DFT results

monoclinic SnGe5 in #12, -1% biaxial strain in the (001) plane; DFT (PBE); unit-cell edge length a: 13.72 Å; b-axis lattice constant: 4.143 Å; unit cell dimension c: 11.88 Å; ρ: 5.229 g/cc; average distance from each atom to its closest neighbor: 2.511 Å; minimum distance from Sn to its nearest neighbors: 2.637 Å
monoclinic VInTe4 in #11, spins ferromagnetic; PBE+D3(BJ); unit-cell edge length a: 6.974 Å; b-axis lattice constant: 3.661 Å; unit cell dimension c: 12.86 Å; ρ: 6.970 g/cc; average distance from each atom to its closest neighbor: 2.784 Å; conventional unit cell angle β: 101.1 °